When a C atom (bonded to 3 H and N; one of 6 alike) of intact adsorbed HfCp(NMe2)3 on clean W(110) (surface coverage 0.88 nm⁻²) is calculated with PBEsol ΔSCF on r2SCAN+rVV10 geometries (remark: not checked against measurements), the C 1s core-level shift (CLS) referenced to C with 3 H and one N as bonded neighbors in the free CpHf(NMe2)3 molecule, corrected by adding the work function of the adsorbate-free surface is -0.34 eV. We ran HSE06 ΔSCF on r2SCAN+rVV10 geometries on a C atom (bonded to H and 2 C; one of 3 alike) of intact adsorbed pyridine on amorphous SiO2 with a surface fluorine density of 4.1 nm⁻² (surface coverage 0.69 nm⁻²) (remark: not checked against measurements; one small patch, and a learned potential made the glass; the surface is metastable, as it has a lower form) and found that its core-level C 1s binding-energy shift (relative to C bonded to H and 2 C in gaseous pyridine, 1.39 and 1.39 Å from its heavy neighbours) is 0.95 eV. We ran RPBE ΔSCF on r2SCAN+rVV10 geometries on a C atom (bonded to H, C and S, and to Si of the surface) of intact adsorbed thiophene on bare NiSi (010) substrate (Pnma axes, b < a, c) (surface coverage 0.89 nm⁻²) (remark: not checked against measurements; the thin slab distorts; the surface is metastable, as it has a lower form) and found that its core-level C 1s binding-energy shift (relative to C bonded to H, C and S in gaseous thiophene, after adding the adsorbate-free surface's work function) is -1.25 eV. We ran PBEsol ΔSCF on r2SCAN+rVV10 geometries on a C atom (bonded to 2 H, N and C; one of 2 alike) of intact adsorbed SiMe3(NEt2) on bare Ru(0001) (coverage 0.99 per nm²) (remark: not checked against measurements) and found that its core-level C 1s binding-energy shift (relative to C bonded to 2 H, N and C in gaseous SiMe3(NEt2), after adding the adsorbate-free surface's work function) is -0.37 eV. When a C atom (in C2H5S, which has no bond to the surface; bonded to 3 H and C) of the adsorbed product of the step OH* + EtSH → SEt* + H2O on hydroxylated MgO(111) substrate with 13.1 × 10¹⁴ bridging OH groups/cm² (surface coverage 1.09 nm⁻²) is calculated with r2SCAN ΔSCF on r2SCAN+rVV10 geometries (remark: not checked against measurements; the product may have lower forms), the C 1s binding energy shift relative to C bonded to 3 H and C in gas-phase ethanethiol is -2.68 eV, the initial-state part of the C 1s shift (relative to C bonded to 3 H and C in gaseous EtSH) is -1.60 eV and the final-state (screening) part of the C 1s shift (relative to C bonded to 3 H and C in gaseous EtSH) is -1.08 eV. When a carbon substitutional on aluminum (CAl) in aluminum nitride (charge -1, atom: C with 3 N at 1.58 to 1.59 Å and 2 Al at 2.21 to 2.23 Å, part of the defect) is calculated with r2SCAN ΔSCF (remark: such values missed their lab check), the C 1s core-level binding energy shift relative to substitutional C on the N site in charge state -1 is 5.50 eV, the C 1s BE shift due to initial-state effects, relative to the C-on-N defect at q = -1 is 5.35 eV and the final-state contribution to the C 1s core-level shift relative to C on the N site in charge state -1 is 0.15 eV. We ran r2SCAN ΔSCF on r2SCAN+rVV10 geometries on a C atom (in C5H7O; bonded to 2 C, and to Ta of the surface) of reacted acetylacetone (enol) (split into C5H7O (on Ta) and OH (on Ta)) on bare cubic TaN(100), distorted (coverage 0.65 per nm²) (remark: not checked against measurements; the thin slab distorts; the surface is metastable, as it has a lower form; the slab is probably too thin, so it may be 0.4 eV off; other products may be lower) and found that its core-level C 1s binding-energy shift (relative to C bonded to O and 2 C in gaseous Hacac, 1.31, 1.38 and 1.49 Å from its heavy neighbours, after adding the adsorbate-free surface's work function) is -6.89 eV, its initial-state part of the C 1s shift (relative to C bonded to O and 2 C in gaseous Hacac, 1.31, 1.38 and 1.49 Å from its heavy neighbours, after adding the adsorbate-free surface's work function) is -2.76 eV and its final-state (screening) part of the C 1s shift (relative to C bonded to O and 2 C in gaseous Hacac, 1.31, 1.38 and 1.49 Å from its heavy neighbours, after adding the adsorbate-free surface's work function) is -4.13 eV. We ran HSE06 ΔSCF on a C atom (bonded to 1 H at 1.10 Å and 3 Si at 1.83 to 1.86 Å; 0.8 Å into the 4H-SiC from the interface) in a stack of SiO2-covered 4H-SiC(11-20) (remark: atoms' shifts narrowly missed their lab check; one small model of the interface) and found that its C 1s core-level shift with respect to the mean binding energy in the 4H-SiC interior is -0.01 eV. When a C atom (in C8H8O2Ru; bonded to 2 H and 2 C; one of 2 alike) of the adsorbed product of the step Ru(chd)(CO)3 → Ru(chd)(CO)2* + CO (chd = 1,3-cyclohexadiene) on hydroxylated m-HfO2(-111) slab with 2.3 singly coordinated and 2.3 bridge-bonded OH groups per nm² of surface (surface coverage 0.76 nm⁻²) is calculated with HSE06 ΔSCF on r2SCAN+rVV10 geometries (remark: not checked against measurements; the product may have lower forms), the core-level C 1s binding-energy shift (relative to C bonded to 2 H and 2 C in gaseous Ru(chd)(CO)3) is -0.85 eV. We ran HSE06 ΔSCF on r2SCAN+rVV10 geometries on a C atom (in C6H18HfN3; bonded to 3 H and N; one of 6 alike) of the adsorbed product of the step Si-H* + Hf(NMe2)4 → Si-Hf(NMe2)3* + HNMe2 on Si0.5Ge0.5(100)-(2×1) with the dangling bond of every dimer atom saturated by one H (surface coverage 0.82 nm⁻²) (remark: not checked against measurements; one random arrangement of the alloy; the product may have lower forms) and found that its C 1s BE shift from C attached to 3 H and one N in TDMAHf vapor is -0.20 eV. When a C atom (in C2H4; bonded to 2 H and C, and to Si of the surface) of reacted C2H4 (inserted into a surface Si-N bond) on amorphous Si3N4 surface with 4.3 NH2 and 4.3 NH groups per nm² (surface coverage 0.86 nm⁻²) is calculated with r2SCAN ΔSCF on r2SCAN+rVV10 geometries (remark: not checked against measurements; one small patch, and a learned potential made the glass; the surface is metastable, as it has a lower form; other products may be lower), the BE(C 1s) − BE(C 1s, C bonded to 2 H and C in C2H4 gas) is -2.91 eV, the ΔBE_initial-state(C 1s) vs. C bonded to 2 H and C in C2H4(g) is -1.19 eV and the relaxation contribution to the C 1s chemical shift, referenced to carbon bonded to 2 H and one C in the free C2H4 molecule is -1.72 eV. We ran PBEsol ΔSCF on r2SCAN+rVV10 geometries on a C atom (in CH3Zn; bonded to 3 H and Zn) of reacted ZnMe2 (split into CH3Zn (on Ir) and CH3 (on Ir)) on Ir(111), with a quarter layer of O in fcc hollows (2×2) (coverage 0.98 per nm²) (remark: not checked against measurements; other products may be lower) and found that its core-level C 1s binding-energy shift (relative to C bonded to 3 H and Zn in gaseous ZnMe2, after adding the adsorbate-free surface's work function) is -1.17 eV. When a C atom (bonded to H and 2 C, and to Rh of the surface; one of 4 alike) of intact adsorbed benzotriazole on clean Rh(111) (surface coverage 1.01 nm⁻²) is calculated with RPBE ΔSCF on r2SCAN+rVV10 geometries (remark: not checked against measurements), the core-level C 1s binding-energy shift (relative to C bonded to H and 2 C in gaseous benzotriazole, 1.38 and 1.39 Å from its heavy neighbours, after adding the adsorbate-free surface's work function) is -1.31 eV. We ran r2SCAN ΔSCF on r2SCAN+rVV10 geometries on a C atom (bonded to 2 O and C) of intact adsorbed acetic acid on OH-terminated amorphous InGaZnO4 (6.9 OH nm⁻²) (surface coverage 0.86 nm⁻²) (remark: not checked against measurements; one small patch, and a learned potential made the glass; the surface is metastable, as it has a lower form; less sure, as electrons probably drifted into a level that the hole pulls down) and found that its BE(C 1s) − BE(C 1s, C bonded to 2 O and C in AcOH gas) is -1.12 eV and its relaxation contribution to the C 1s chemical shift, referenced to carbon bonded to 2 O and one C in the free AcOH molecule is -1.90 eV. When a C atom (bonded to 3 H and Si; one of 3 alike) of intact adsorbed SiMe3Cl on Mo(110), with half a layer of O in threefold hollows (2×1) (coverage 0.89 per nm²) is calculated with RPBE ΔSCF on r2SCAN+rVV10 geometries (remark: not checked against measurements; at best metastable, as a reacted form is lower; the hole is probably overscreened in this small cell), the C 1s XPS chemical shift vs. C bonded to 3 H and Si in TMCS vapor with the work function of the adsorbate-free surface added is -0.73 eV. When a C atom (bonded to 2 H and 2 C) of intact adsorbed EtCOOH on pristine RuAl(110) (surface coverage 1.00 nm⁻²) is calculated with PBEsol ΔSCF on r2SCAN+rVV10 geometries (remark: not checked against measurements), the core-level C 1s binding-energy shift (relative to C bonded to 2 H and 2 C in gaseous EtCOOH, after adding the adsorbate-free surface's work function) is -1.53 eV. When a C atom (bonded to 3 H and C) of intact adsorbed EtCOOH on CoSi2(111) without adsorbates, its outer trilayer consisting of one Co plane between two Si planes (surface coverage 0.91 nm⁻²) is calculated with PBEsol ΔSCF on r2SCAN+rVV10 geometries (remark: not checked against measurements; at best metastable, as a reacted form is lower; the hole is probably overscreened in this small cell; a charge-transfer final state, so the main line may lie higher), the C 1s binding energy shift relative to C bonded to 3 H and C in gas-phase propionic acid, after adding the work function of the adsorbate-free surface is -0.04 eV. We ran HSE06 ΔSCF on r2SCAN+rVV10 geometries on a C atom (in C6H18HfN3; bonded to 3 H and N; one of 6 alike) of the adsorbed product of the step Hf(NMe2)4 → Hf(NMe2)3* + NMe2* on clean (110) face of TiO2 in the rutile structure (surface coverage 0.87 nm⁻²) (remark: not checked against measurements; the product may have lower forms) and found that its C 1s BE shift from C attached to 3 H and one N in TDMAHf vapor is -0.09 eV. When a complex of an oxygen interstitial and a phosphorus substitutional on silicon (O_i–P_Si) in 4H-silicon carbide (4H polytype, charge +1, on the Si site with 4 C at 1.88 to 1.89 Å and the C site with 4 Si at 1.88 to 1.90 Å, atom: C with 1 O at 1.40 Å, 1 P at 1.78 Å and 2 Si at 1.87 to 1.91 Å, 1.4 Å from the defect) is calculated with r2SCAN ΔSCF (remark: such values missed their lab check), the C 1s BE shift referenced to the same crystallographic site in the pristine host is 2.20 eV, the C 1s core-level shift with respect to the site-averaged pristine bulk value is 2.17 eV, the initial-state component of the carbon 1s XPS chemical shift, referenced to the same crystallographic site in the defect-free host is 2.02 eV and the ΔE_B(C 1s) due to final-state effects (vs. the same site in the pristine host) is 0.18 eV. We ran HSE06 ΔSCF on r2SCAN geometries on a complex of a carbon substitutional on oxygen and a carbon substitutional on oxygen (CO–CO) in HZO in Pc, No. 7 (polar orthorhombic phase, Hf and Zr in alternate (001) planes, charge +2, on the O site with 2 Hf at 2.04 to 2.13 Å and 1 Zr at 2.17 Å and the O site with 2 Hf at 2.04 to 2.14 Å and 1 Zr at 2.17 Å, atom: C with 1 C at 1.25 Å, 2 Hf at 2.31 to 2.39 Å and 1 Zr at 2.60 Å, part of the defect) (remark: such values missed their lab check) and found that its C 1s core-level binding energy shift relative to substitutional C on the O site in charge state -2 is 4.88 eV. When a C atom (in C3H7ClSi; bonded to 2 H and 2 C) of reacted Si(nPr)Cl3 (split into C3H7ClSi (on Co) and 2 × Cl (on Co)) on clean Co(0001) (surface coverage 1.19 nm⁻²) is calculated with r2SCAN ΔSCF on r2SCAN+rVV10 geometries (remark: not checked against measurements; other products may be lower; the hole is probably overscreened in this small cell; a charge-transfer final state, so the main line may lie higher), the core-level C 1s binding-energy shift (relative to C bonded to 2 H and 2 C in gaseous Si(nPr)Cl3, after adding the adsorbate-free surface's work function) is -1.27 eV and the final-state (screening) part of the C 1s shift (relative to C bonded to 2 H and 2 C in gaseous Si(nPr)Cl3, after adding the adsorbate-free surface's work function) is -1.54 eV. When a C atom (in C12H31N4W; bonded to 3 H and C; one of 6 alike) of reacted W(NtBu)2(NMe2)2 (turned into C12H31N4W (with H from the slab, on O)) on amorphous Al2O3 with 7.2 OH per nm² (coverage 0.45 per nm²) is calculated with r2SCAN ΔSCF on r2SCAN+rVV10 geometries (remark: not checked against measurements; one small patch, and a learned potential made the glass; the surface is metastable, as it has a lower form; other products may be lower), the core-level C 1s binding-energy shift (relative to C bonded to 3 H and C in gaseous W(NtBu)2(NMe2)2) is 0.38 eV, the initial-state part of the C 1s shift (relative to C bonded to 3 H and C in gaseous W(NtBu)2(NMe2)2) is 0.82 eV and the final-state (screening) part of the C 1s shift (relative to C bonded to 3 H and C in gaseous W(NtBu)2(NMe2)2) is -0.44 eV. We ran HSE06 ΔSCF on r2SCAN+rVV10 geometries on a C atom (bonded to 3 H and Si; one of 3 alike) of intact adsorbed SiMe3(OMe) on clean Si(100)-p(2×2) surface with asymmetric dimers (surface coverage 0.85 nm⁻²) (remark: not checked against measurements; at best metastable, as a reacted form is lower) and found that its core-level C 1s binding-energy shift (relative to C bonded to 3 H and Si in gaseous SiMe3(OMe)) is -0.21 eV. We ran PBEsol ΔSCF on r2SCAN+rVV10 geometries on a C atom (in C3H7Cl2Si; bonded to 3 H and C) of reacted Si(nPr)Cl3 (split into C3H7Cl2Si (on O and Zr) and Cl (on Zr)) on hydroxylated monoclinic ZrO2(-111), with 4.5 bridging OH per nm² (coverage 0.75 per nm²) (remark: not checked against measurements; other products may be lower) and found that its core-level C 1s binding-energy shift (relative to C bonded to 3 H and C in gaseous Si(nPr)Cl3) is -1.58 eV.